{"compound": "SrNiO2", "space_group": "Pmmm", "method": "r2SCAN+U", "net spin moment [μ_B/atom]": 0.00}
{"compound": "KSc3Zr2N6", "space_group": "P-3m1", "method": "r²SCAN", "net spin moment [μ_B/atom]": 0.00}
{"compound": "Mn4Ir7Si6", "space_group": "Im-3m", "method": "r²SCAN", "net spin moment [μ_B/atom]": 0.00}
{"compound": "δ-AuSn", "space_group": "P63/mmc, No. 194", "method": "r2SCAN+rVV10", "net spin moment [μ_B/atom]": 0.00}
{"compound": "monoclinic Ba3 Ge2 N4", "space_group": "C2/m, No. 12", "method": "r²SCAN", "net spin moment [μ_B/atom]": 0.00}
{"compound": "orthorhombic Mg-Ni-Ir-Zn compound MgNiIr4Zn2", "space_group": "Pmn21, No. 31", "method": "r²SCAN", "net spin moment [μ_B/atom]": 0.00}
{"compound": "Pt3PbSn5", "space_group": "Imm2", "method": "PBEsol", "net spin moment [μ_B/atom]": 0.00}
{"compound": "C49 TiGe2", "method": "LDA", "net spin moment [μ_B/atom]": 0.00}